r2SCAN+U gives Li2CuO2 [Immm] a shear modulus of 50 GPa and a Young's modulus (Y) of 129 GPa. r²SCAN gives Be3Mo [#221] a shear modulus of 142 GPa and a Young's modulus (Y) of 335 GPa.